formula & symmetry & system & theory & remark & result \\
\hline
adsorbate-free Ru(0001) & - & C atom (bonded to 3 H and N; one of 3 alike) of intact adsorbed AlH3(NMe3), adsorbed at an areal density of 0.99/nm² & r²SCAN on r²SCAN+rVV10 geometries & - & Bader atomic charge q(C) in the electronic ground state 0.24 e \\
ordinary Ga–O bond near the interface between the SiO2 film and the polar surfaces of GaN & - & 0.0 Å into the GaN from interface 1, the Ga face, (0001), of GaN against SiO2, total charge 0, reaction: Ga-O + H2 → Ga-H + H-O & r²SCAN & one path at one site in one model; an end point may not be fully relaxed; only H's modes are counted; not checked against measurements & ZPE correction to the forward barrier (H) 0.036 eV; zero-point correction to the forward migration or reaction barrier for ²H 0.026 eV; ΔZPE of the reverse barrier with hydrogen -0.096 eV; zero-point shift of the backward barrier, ²H -0.068 eV; ZPE correction to the reaction energy (H) 0.132 eV; reaction ZPE change, products minus reactants, with D 0.093 eV \\
MgO & - & Zr_{Mg}, charge 0, spin 1, about D4h symmetry, nucleus: O with 6 Mg at 2.10 to 2.11 Å, 3.64 Å from the atom with the most spin, mean of 8 alike & HSE & - & isotropic hyperfine interaction with the oxygen-17 nucleus -0.28 MHz; anisotropic ¹⁷O hyperfine coupling constant b (A∥ = a + 2b) -0.25 MHz; nuclear quadrupole coupling constant of ¹⁷O 0.05 MHz; spin-up minus spin-down electron count in the atom's Voronoi cell 0.003 electrons \\
clean Si(001)-(2×1) surface, εxx = εyy = +1.5% & - & neutral Ga atom on Si's site, surface supercell of 2.44 nm² & rev-vdW-DF2//r²SCAN+rVV10 & r2SCAN+rVV10 missed its lab check; a bare dimer is flat rather than buckled in some state; may include the trapping of the dopant's carrier; on this stretched face a flat dimer may be lower & segregation energy from the ninth to the top atomic layer, negative if favourable -1.08 eV; second-layer (first subsurface layer) segregation energy, referenced to the ninth layer, negative if favourable -0.57 eV; energy of the atom in the third layer between the dimer rows relative to the ninth layer -0.24 eV; segregation energy to the 3rd atomic layer from the 9th, under a dimer row (negative = energetically favored) -0.51 eV; E_seg, 9th → 4th layer, between dimer rows (negative if favorable) -0.21 eV; segregation energy to the 4th atomic layer from the 9th, under a dimer row (negative = energetically favored) -0.02 eV \\
gaseous SiF3(hmds) & - & name: (bis(trimethylsilyl)amino)trifluorosilane & binary-encounter-Bethe (BEB) theory on Hartree-Fock orbitals with an ωB97M-V threshold & not checked against measurements & energy of the electron-impact ionisation cross-section maximum 81 eV \\
silylation channel of the gas-phase SiH3N(CH3)2 + Si2Cl6 reaction leading to SiH3SiCl3 + SiCl3N(CH3)2 & - & - & PW6B95-D3(BJ)//ωB97X-D3(BJ) & not checked against measurements & singlet TS enthalpy relative to isolated reactants (T = 298 K) 102.4 kJ mol⁻¹ \\
α-cristobalite SiO2(101) with a single-silanol density of 4.9 nm⁻² & - & band of the O-H stretch of weakly hydrogen-bonded OH bonded to Si (the higher in wavenumber of 2 such; 3 modes per cell) at the reacting site before the step O-H* + Si(nPr)(OMe)3 → O-Si(nPr)(OMe)2* + MeOH, simulation cell of 1.6 nm² & GGA-PBEsol & not checked against measurements; rough, from few k-points & infrared band strength per cell, summed over the two in-plane axes 1200 km/mol \\
WSi2 & I4/mmm & Zr diffusion by exchange with a vacancy, substitutional on the W site, paired with V_W & RPBE on r²SCAN geometries & the same calculation in r2SCAN missed its lab check; may not be converged with the cell's size; an upper bound & extrinsic diffusion activation energy (fixed vacancy concentration) 6.38 eV \\
In-Zn-O in the amorphous phase (In:Zn at. ratio 1:3) & - & Zn atom (bonded to 4 O at 1.90 to 2.05 Å) (the higher in coupling of 2 such), non-defective cell, melt-quench realization 6 & r²SCAN & such values missed their lab check; a learned potential made the glass & C_Q(⁶⁷Zn) 21.5 MHz; EFG asymmetry parameter η 0.87 \\
HfSiO4 & I41/amd & Al on Si's site next to P on Si's site, charge -1, spin 1/2, about C1 symmetry, nucleus: Hf with 8 O at 2.10 to 2.27 Å, 3.49 Å from the atom with the most spin & DD-PBE0 on HSE06 geometries & this charge is never the stable one; the isotropic part lacks core polarization & A_iso(¹⁷⁷Hf) -6.76 MHz; ¹⁷⁷Hf dipolar HFC A_dip (A∥ = A_iso + 2A_dip) 0.33 MHz \\
adsorbate-free Cu(100) & - & C atom (in C2H6N; bonded to 3 H and N; one of 2 alike) of the adsorbed product of the step Ti(NMe2)4 → Ti(NMe2)3* + NMe2*, adsorbed at an areal density of 0.99/nm² & PBEsol ΔSCF on r²SCAN+rVV10 geometries & its lab check passed, but had no case like this; the product may have lower forms & C 1s binding energy (referenced to the Fermi level, calibrated to one measured line) 285.16 eV \\
polar orthorhombic (Pca21) Hf0.5Zr0.5O2 with Sr on 6.25% of the cation sites and Nb on 12.5% of the cation sites & - & stress-free, one quasi-random Hf13Zr13Nb4Sr2O64 cell & r²SCAN+rVV10 & - & direction-averaged clamped-strain static permittivity 27.5; ε11^S (static, a = long axis) 22.2; low-frequency dielectric constant along [010], clamped cell 31.2; εc at fixed strain (static, polar axis) 29.1 \\
H-passivated Ge(100)-2×1 surface made up of H–Ge–Ge–H dimers & - & band of the antisymmetric N-C stretch of CH3 bonded to N (one mode per cell) at the reacting site after the step Ge-H* + SiMe3(NMe2) → Ge-NMe2* + SiHMe3, simulation cell of 1.3 nm² & r²SCAN+rVV10 & the product may have lower forms & harmonic frequency 1180 1/cm; harmonic frequency with H replaced by D 1170 1/cm \\
cubic diamond (C) & - & Ag_{C}, charge +1, spin 1, about C3v symmetry, nucleus: C with 4 C at 1.48 to 1.56 Å, 1.48 Å from the atom with the most spin, mean of 6 alike & r²SCAN on HSE06 geometries & in a test radical the isotropic part was over 25% off the all-electron value & ¹³C Fermi contact term a -7.36 MHz; axial component b of the carbon-13 hyperfine tensor (A∥ = a + 2b) 0.89 MHz \\
a-In–Ga–Zn–O with cation ratio In:Ga:Zn = 1:2:1 & - & O atom (neighbours Ga at 1.87 Å (which has 4 O), Ga at 1.92 Å (3 O), Zn at 2.02 Å (4 O), In at 2.31 Å (6 O); 3.04 Å from the defect) at interstitial H (charge -1; as H on metal; nearest metals Ga at 1.5 Å, Zn at 2.3 Å, Ga at 3.1 Å, Ga at 3.2 Å and Ga at 3.2 Å) & LAK ΔSCF on r²SCAN geometries & not checked against measurements; a learned potential made the glass; usually not the lowest form at this charge; without the cell's charged background, about 0.2 eV higher per unit of positive charge & O 1s BE shift vs. mean O BE of the defect-free film 0.76 eV \\
a-In–Ga–Zn–O with cation ratio In:Ga:Zn = 1:3:6 & - & Zn atom (with a share of the trapped electrons; neighbours O at 1.98, 2.09 and 2.12 Å; nearest metal Zn at 2.55 Å; 1.58 Å from the defect) at an O vacancy (charge 0; the missing O was bonded to 1 In, 1 Ga and 2 Zn; nearest metals Zn at 1.6 Å, Zn at 1.7 Å, In at 2.2 Å, Ga at 2.4 Å and Zn at 2.8 Å) & HSE06 on r²SCAN geometries & such values missed their lab check; a learned potential made the glass & C_Q(⁶⁷Zn) -20.1 MHz; EFG asymmetry parameter η 0.70 \\
HCOOH* → HCO* + OH* on (CH3)3CN/Mo(110) ((CH3)3CN precoverage = 1.7 nm⁻²) & - & A = 1.75 nm² & harmonic transition-state theory on r²SCAN+rVV10//rev-vdW-DF2 & the same calculation in rev-vdW-DF2 missed its lab check on clean surfaces' barriers & log10 of the forward rate constant in s⁻¹ at 200 °C 10.9; log10 of the forward rate constant in s⁻¹ at 300 °C 11.4; log10 of the forward rate constant in s⁻¹ at 400 °C 11.7; log10 of the backward rate constant in site⁻¹ s⁻¹ at 300 °C and unit coverages -4.2 \\
vitreous GeS2 & - & reaction Ge-S + NH3 → Ge-NH2 + H-S of one molecule with one Ge-S bond, local geometry of one site selected for a low transition state: Ge–S 2.15 Å, Ge–S–Ge 105°, 3 S nearest neighbours at the attacked Ge, 2 Ge at the leaving S & PBE0-D3(BJ) on r²SCAN+rVV10 geometries & not checked against measurements; a learned potential made the glass & relative energy ΔE of the reactant complex (free gas + empty glass = 0) -2.03 eV \\
•Si≡N3 defect near the Si3N4/GaN(1-100) interface & - & 4.5 Å into the amorphous Si3N4 from interface 1, total charge 0, reaction: Si• + H2 → Si-H + H & r²SCAN + transition-state theory with a kT/h prefactor & one path at one site in one model; the released atom ends up bonded, not free; not checked against measurements & log10(kf/s⁻¹) with zero-point energy correction at 125 °C 9.3; log10(kf/s⁻¹) with zero-point energy correction at 400 °C 11.0 \\
NiCl2 adsorbate on a Ni/Si-terminated NiSi(010) slab (bulk axes b < a < c) & - & - & rev-vdW-DF2 & this method missed its lab check on binding energies; some starts fell apart, so it may be short-lived & ΔG_ads (harmonic approximation, 200 °C, 10 Pa) -2.53 eV; ΔG_ads (harmonic approximation, 300 °C, 10 Pa) -2.27 eV; ΔG_ads (harmonic approximation, 400 °C, 10 Pa) -2.01 eV \\
Nb_4/ZrN(100) (clean surface) & - & before reaction with the surface & RPBE & the same calculation in r2SCAN+rVV10 missed its lab check; the program warned about an electronic state & relative energy of the upright or heaped isomer with respect to the flat-lying isomer 2.49 eV \\
ZrAl3 & I4/mmm & D0₂₃ type, shear strain on (001) along [010], other five stress components kept at zero & r²SCAN & - & strain perpendicular to the slip plane at a shear strain of 1.4% 0.0 %; strain perpendicular to the slip plane at a shear strain of 3.5% 0.1 %; strain perpendicular to the slip plane at a shear strain of 7% 0.3 %; strain perpendicular to the slip plane at a shear strain of 10.5% 0.7 %; strain perpendicular to the slip plane at a shear strain of 14% 1.1 %; strain perpendicular to the slip plane at a shear strain of 17.5% 1.6 % \\
monoclinic HfO2 & P21/c & S on O's site next to Ta on Hf's site, charge -1, spin 1, on the O site with 3 Hf at a mean 2.08 Å, about C1 symmetry & HSE & - & net spin magnetization summed over all Hf sites 0.21 electrons; net spin magnetization summed over all O sites 0.48 electrons; net spin magnetization summed over all S sites 0.06 electrons; net spin magnetization summed over all Ta sites 1.25 electrons \\
aqueous cleavage of the Si-O bond of Si(OH)3-OPO(OH)2 (a cluster model of phosphosilicate glass) by HF with H3PO4 & - & with 3 extra water molecules treated explicitly, 1 mol L⁻¹ preassembled etchant, via an associative pathway & PBE0-D3(BJ)/SMD//B3LYP-D4 & this method missed its lab check & ΔG‡ at 25 °C (maximum rise in G from the reactants or any prior minimum) 42.2 kJ mol⁻¹; lg(k/s⁻¹) per bond from Eyring theory at 25 °C and c(preassociated etchant) = 1 mol/L 5.4 \\